At the r2SCAN level, CsCl-type RuTi shows a ⟨V_Bader⟩(Ti) of 9.1 Å3 and a ⟨V_Bader⟩(Ru) of 19.7 Å3.